DFT results

SnGe4S2Se3 (R3m), (11-20) surface, 7.8 Å film by hybrid DFT (HSE06) (remark: doubtful: the cells may differ in a second way, such as a distortion that only some of them made, so their differences needn't come from the stated change) -> electron affinity 3.83 eV
Cs1 La2 O4 Rb1 (No. 187), (11-20) surface plane, 5.6 Å film by DFT (r2SCAN) -> electron affinity 0.75 eV
ordered Hf<sub>0.5</sub>Ti<sub>0.5</sub>S<sub>2</sub> (No. 12), two-dimensional crystal, 3 layers by HISS -> electron affinity 5.46 eV
CaHOF (Pmn21), (010) surface, 11.1 Å film by DFT (LDA) -> electron affinity 1.86 eV
SnGe4S3Te2 (R3m), (11-20) surface, 6.0 Å film by hybrid DFT (HSE06) -> electron affinity 4.02 eV
pyrite-type SnN<sub>2</sub>, (001) surface plane, 12.7 Å film by DFT (r2SCAN) -> electron affinity 3.72 eV
Cd1 Pb2 Se1 Te2 (No. 156), (11-20) surface plane, 6.6 Å film by BLYP -> electron affinity 3.91 eV
Al5 N6 Sc1 (No. 157), (10-10) surface plane, 4.8 Å film by DFT (LDA) -> electron affinity 3.63 eV